DFT results

Crystal  Space group  Case  Method  Remark  Surface energy σ [J m⁻²]
monoclinic Cd3 Mg2 S1 Te4  Cm, No. 8  (010) surface plane, 4.5 Å film  HSE06 hybrid DFT  -  0.25
hexagonal Ni2 Sb1 Sn1  P-6m2, No. 187  (11-20) surface plane, 3.9 Å film  MACE-MPA-0 (machine-learned potential)  -  0.86
tetragonal Ir1 Sc5 Zn4  P4/mmm, No. 123  (110) surface plane, 9.3 Å film  r2SCAN meta-GGA  -  1.46
trigonal Ga2 Ir2 Mg1 Sc1  P-3m1, No. 164  (11-20) surface plane, 8.7 Å film  optB88-vdW  doubtful: it includes the strain energy of another functional's geometry  1.66
orthorhombic Ga1 Ti3 Zn2  Cmmm, No. 65  (100) surface plane, 5.9 Å film  r2SCAN+SOC  doubtful: it includes the strain energy of another functional's geometry  1.84
trigonal C1 Cr1 Mo1 N1  P3m1, No. 156  (11-20) surface plane, 7.0 Å film  GGA-PBEsol  -  3.17
tetragonal As2 Cu1 Lu1  P4/nmm, No. 129  (100) surface plane, 3.8 Å film  vdW-DF  doubtful: it includes the strain energy of another functional's geometry  0.88
orthorhombic Mo1 O3 Y1  Pnma, No. 62  (100) surface plane, 11.8 Å film  r2SCAN meta-GGA  not the ground state  1.49